Within HSE06+BSE, SrHfO3 [R-3, #148] (+2% biaxial strain in (0001), no Poisson relaxation) is found to have a 589 nm refractive index with excitonic contributions included of 2.005.

Ti3GaB [Cmcm, #63] was studied in HSE12, where its average DOS within approximately ±0.4 eV of the Fermi level equals 0.413 states/eV per atom.

Li2HgSiS2Se2 [C2] was studied in r2SCAN, where its average electron effective mass equals 0.22 m_e.

Within r2SCAN, Ta2Ag3Pd [Pm, #6] is found to have a volume of 16.7 Å^3/atom.